{"compound": "cubic SrVO3", "space_group": "Pm-3m", "system": "no spin", "method": "LDA (VWN)", "density of electronic states g(E) within roughly 0.4 eV on either side of the Fermi level [states/eV per atom]": 0.325}
{"compound": "intermetallic LaIr3", "space_group": "No. 166", "system": "at p = 8 GPa", "method": "vdW-DF-cx", "density of electronic states g(E) within roughly 0.4 eV on either side of the Fermi level [states/eV per atom]": 0.887}